Calculated properties

Q: What does PBEsol ΔSCF on r²SCAN+rVV10 geometries give for a C atom (bonded to 3 H and C) of intact adsorbed EtSH on clean (-111)-oriented monoclinic HfO2 surface (coverage = 0.76/nm2) (remark: its lab check passed, but had no case like this; at best metastable, as a reacted form is lower)?
A: The carbon 1s ionisation energy referred to the adsorbate-free surface's vacuum level after calibration against a single measured line is 290.18 eV.

Task: estimate the HSE06 ΔSCF on r²SCAN+rVV10 geometries result for a C atom (in C3H6O; bonded to 3 H and C; one of 2 alike) of reacted acetone (turned into C4H9O (with CH3 from the slab, on Si)) on α-cristobalite SiO2(101) with 2.4 OSiMe3 and 2.4 OH per nm² (coverage 0.61 per nm²) (remark: its lab check passed, but had no case like this; one of several forms of this termination; other products may be lower).
Answer: carbon 1s ionisation energy referred to the adsorbate-free surface's vacuum level after calibration against a single measured line 289.18 eV

Task: estimate the r²SCAN ΔSCF on r²SCAN+rVV10 geometries result for a C atom (bonded to 3 H and C; one of 10 alike) of gaseous bis(pentamethylcyclopentadienyl)strontium (Sr(C5Me5)2) (isolated molecule) (remark: its lab check passed, but lacked some of these elements).
Answer: C 1s photoelectron peak position on a vacuum-referenced binding-energy scale calibrated with one experimental line 290.17 eV, carbon 1s core-electron binding energy shift (ΔCEBE) from C bonded to 4 H in gaseous CH4 -0.67 eV, initial-state term of ΔEB(C 1s) relative to C attached to 4 H in CH4 gas 0.29 eV and core-hole screening part of the C 1s CLS relative to C coordinated to 4 H in an isolated CH4 molecule -0.96 eV

Task: estimate the RPBE ΔSCF on r²SCAN+rVV10 geometries result for a C atom (in CO; bonded to O, and to 3 Rh of the surface; one of 2 alike) of reacted W(CO)6 (split into C4O4W (on Rh) and 2 × CO (on Rh)) on clean (111) surface of rhodium (coverage = 1.01/nm2) (remark: its lab check passed, but had no case like this; other products may be lower).
Answer: C 1s core-level binding energy relative to EF (calibrated against one experimental peak) 285.19 eV

Task: estimate the r²SCAN ΔSCF on r²SCAN+rVV10 geometries result for a C atom (in CH3; bonded to 3 H, and to Ir of the surface; one of 2 alike) of reacted GaMe3 (split into CH3Ga (on Ir) and 2 × CH3 (on Ir)) on Ir(111), with a quarter layer of O in fcc hollows (2×2) (coverage 0.98 per nm²) (remark: its lab check passed, but had no case like this; other products may be lower).
Answer: C 1s core-level binding energy relative to EF (calibrated against one experimental peak) 282.62 eV

Task: estimate the HSE06 ΔSCF on r²SCAN+rVV10 geometries result for a C atom (bonded to 2 C and F; one of 2 alike) of intact adsorbed hexafluorobutadiene on bare α-Al2O3(0001) (coverage 0.73 per nm²) (remark: its lab check passed, but had no case like this).
Answer: carbon 1s ionisation energy referred to the adsorbate-free surface's vacuum level after calibration against a single measured line 292.34 eV

Task: estimate the RPBE ΔSCF on r²SCAN+rVV10 geometries result for a C atom (in C2H5S; bonded to 2 H, C and S) of the adsorbed product of the step EtSH → SEt* + H* (EtSH dissociates at a bond to H) on clean (0001) surface of ruthenium (coverage = 0.99/nm2) (remark: its lab check passed, but had no case like this; the product may have lower forms).
Answer: C 1s core-level binding energy relative to EF (calibrated against one experimental peak) 284.94 eV

Q: What does r²SCAN ΔSCF on r²SCAN+rVV10 geometries give for a C atom (in C4H10Al; bonded to 2 H, C and Al, and to Ni of the surface) of reacted AlEt3 (split into C4H10Al (on Ni) and C2H5 (on Si)) on bare NiSi(010), in the setting Pnma, whose b is the shortest axis (coverage 0.89 per nm²) (remark: its lab check passed, but had no case like this; the thin slab distorts; the surface is metastable, as it has a lower form; other products may be lower)?
A: The C 1s core-level binding energy relative to EF (calibrated against one experimental peak) is 283.68 eV.

Q: What does RPBE ΔSCF on r²SCAN+rVV10 geometries give for a C atom (in CO; bonded to O, and to N of the surface) of reacted CO (turned into CNO (with N from the slab, on Ta)) on clean, distorted cubic TaN(100) surface (coverage = 0.65/nm2) (remark: its lab check passed, but had no case like this; the thin slab distorts; the surface is metastable, as it has a lower form; includes a rearrangement of the slab; the slab is probably too thin, so it may be 0.4 eV off; other products may be lower)?
A: The C 1s core-level binding energy relative to EF (calibrated against one experimental peak) is 287.36 eV.

Task: estimate the PBEsol ΔSCF on r²SCAN+rVV10 geometries result for a C atom (in C2H6Ga; bonded to 3 H and Ga; C-Ga 1.97 Å) of reacted GaMe3 (split into C2H6Ga (on O) and CH3 (on Ga)) on clean surface of InGaZnO4 in the amorphous phase (coverage = 0.86/nm2) (remark: its lab check passed, but had no case like this; one small patch, and a learned potential made the glass; other products may be lower).
Answer: carbon 1s ionisation energy referred to the adsorbate-free surface's vacuum level after calibration against a single measured line 289.86 eV

Task: estimate the PBEsol ΔSCF on r²SCAN+rVV10 geometries result for a C atom (in C2H6N; bonded to 3 H and N; one of 2 alike) of reacted Ta(NMe2)5 (split into C8H24N4Ta (on Mo) and C2H6N (on Mo)) on bare Mo(110) (coverage 0.89 per nm²) (remark: its lab check passed, but had no case like this; other products may be lower).
Answer: C 1s core-level binding energy relative to EF (calibrated against one experimental peak) 285.34 eV

Q: What does PBEsol ΔSCF on r²SCAN+rVV10 geometries give for a C atom (bonded to H and 2 C, and to 2 W of the surface; C-C 1.49 to 1.50 Å, C-surface W 2.23 to 2.48 Å; one of 2 alike) of intact adsorbed RuCp2 on clean (110) surface of tungsten (coverage = 0.88/nm2) (remark: its lab check passed, but had no case like this; partly dissociated, with a bond stretched by over 18%)?
A: The C 1s core-level binding energy relative to EF (calibrated against one experimental peak) is 284.44 eV.

Task: estimate the r²SCAN ΔSCF on r²SCAN+rVV10 geometries result for a C atom (bonded to H and 2 C, and to Ni of the surface; one of 4 alike) of intact adsorbed CpH on bare, unpassivated (110) NiAl (coverage = 1.08/nm2) (remark: its lab check passed, but had no case like this).
Answer: C 1s core-level binding energy relative to EF (calibrated against one experimental peak) 284.20 eV

Q: What does PBEsol ΔSCF on r²SCAN+rVV10 geometries give for a C atom (bonded to 3 H and C; one of 2 alike) of intact adsorbed ZnEt2 on β-Si3N4(0001) surface with 6.0 NH2 and 6.0 NH groups per nm² (coverage = 0.67/nm2) (remark: its lab check passed, but had no case like this)?
A: The carbon 1s ionisation energy referred to the adsorbate-free surface's vacuum level after calibration against a single measured line is 288.61 eV.

Q: What does RPBE ΔSCF on r²SCAN+rVV10 geometries give for a C atom (bonded to O) of gaseous carbon monoxide (CO) (free molecule)?
A: The C 1s photoelectron peak position on a vacuum-referenced binding-energy scale calibrated with one experimental line is 296.11 eV and the carbon 1s core-electron binding energy shift (ΔCEBE) from C bonded to 4 H in gaseous CH4 is 5.27 eV.

Task: estimate the HSE06 ΔSCF on r²SCAN+rVV10 geometries result for a C atom (in CH3; bonded to 3 H, and to Al of the surface) of reacted SiHMe3 (split into C2H7Si (on Al and N) and CH3 (on Al)) on bare, unpassivated (10-10) AlN (coverage = 1.08/nm2) (remark: its lab check passed, but had no case like this; other products may be lower).
Answer: carbon 1s ionisation energy referred to the adsorbate-free surface's vacuum level after calibration against a single measured line 287.97 eV

Task: estimate the HSE06 ΔSCF on r²SCAN+rVV10 geometries result for a C atom (in C2F3O2; bonded to 3 F and C) of the adsorbed product of the step OH* + CF3COOH → O2CCF3* + H2O on OH-terminated MgO(111) with a bridging OH density of 13.1 nm⁻² (coverage = 1.09/nm2) (remark: its lab check passed, but had no case like this; the product may have lower forms; less sure, as electrons probably drifted into a level that the hole pulls down).
Answer: carbon 1s ionisation energy referred to the adsorbate-free surface's vacuum level after calibration against a single measured line 296.24 eV

Task: estimate the PBEsol ΔSCF on r²SCAN+rVV10 geometries result for a C atom (bonded to 3 H and N; one of 2 alike) of intact adsorbed 1,3-dimethylimidazol-2-ylidene on bare Cu(111) (coverage 1.14 per nm²) (remark: its lab check passed, but had no case like this; the hole is probably overscreened in this small cell).
Answer: C 1s core-level binding energy relative to EF (calibrated against one experimental peak) 286.13 eV

Task: estimate the HSE06 ΔSCF on r²SCAN+rVV10 geometries result for a C atom (in C11H21O2; bonded to 4 C; one of 2 alike) of reacted 2,2,6,6-tetramethyl-3,5-heptanedione (enol) (turned into C11H21O2 (with H from the slab, on Si)) on hydrogen-passivated Si(100)-2×1 surface with a single H on every dimer atom (coverage = 0.42/nm2) (remark: its lab check passed, but had no case like this; other products may be lower).
Answer: carbon 1s ionisation energy referred to the adsorbate-free surface's vacuum level after calibration against a single measured line 289.58 eV

Q: What does r²SCAN ΔSCF on r²SCAN+rVV10 geometries give for a C atom (in C4F5; bonded to 2 F and 2 C; one of 2 alike) of reacted octafluorocyclobutane (split into F (on Ti), C4F5 (on Ti) and 2 × F (on Si and Ti)) on clean C54-TiSi2(001) (coverage = 0.64/nm2) (remark: its lab check passed, but had no case like this; the thin slab distorts; the surface is metastable, as it has a lower form; other products may be lower)?
A: The C 1s core-level binding energy relative to EF (calibrated against one experimental peak) is 289.06 eV.

Task: estimate the HSE06 ΔSCF on r²SCAN+rVV10 geometries result for a C atom (in C2H6N; bonded to 3 H and N; one of 2 alike) of the adsorbed product of the step Hf(NMe2)4 → Hf(NMe2)3* + NMe2* on bare rutile TiO2(110) (coverage 0.87 per nm²) (remark: its lab check passed, but had no case like this; the product may have lower forms).
Answer: carbon 1s ionisation energy referred to the adsorbate-free surface's vacuum level after calibration against a single measured line 291.26 eV

Q: What does r²SCAN ΔSCF on r²SCAN+rVV10 geometries give for a C atom (in C3H8N; bonded to 3 H and C) of the adsorbed product of the step Hf(NEtMe)4 → Hf(NEtMe)3* + NEtMe* on bare, unpassivated (100) TiN (coverage = 0.86/nm2) (remark: its lab check passed, but had no case like this; the product may have lower forms; the hole is probably overscreened in this small cell)?
A: The C 1s core-level binding energy relative to EF (calibrated against one experimental peak) is 285.87 eV.

Q: What does r²SCAN ΔSCF on r²SCAN+rVV10 geometries give for a C atom (bonded to H, O and 2 C) of intact adsorbed iPrOH on bare RuAl(110) (coverage 1.00 per nm²) (remark: its lab check passed, but had no case like this)?
A: The C 1s core-level binding energy relative to EF (calibrated against one experimental peak) is 286.80 eV.

Q: What does RPBE ΔSCF on r²SCAN+rVV10 geometries give for a C atom (bonded to 3 H and Au; one of 3 alike) of gaseous trimethyl(trimethylphosphine)gold (AuMe3(PMe3)) (free molecule) (remark: its lab check passed, but lacked some of these elements)?
A: The C 1s photoelectron peak position on a vacuum-referenced binding-energy scale calibrated with one experimental line is 288.62 eV and the carbon 1s core-electron binding energy shift (ΔCEBE) from C bonded to 4 H in gaseous CH4 is -2.22 eV.